{"compound": "BaCaNiF7", "space_group": "P21/c", "method": "r2SCAN+U", "enthalpy of formation [eV atom⁻¹]": -3.31}